Q: What does rVV10 give for Cu5Pt4Co3 in P3m1 (lattice parameters set to Co3Ag4Cu5 values)?
A: The DOS near E_F (about ±0.4 eV) is 0.802 states/eV per atom, the spin polarisation of the electronic states near the Fermi level is -35.55 % and the largest atomic spin magnetic moment is 1.843 μ_B.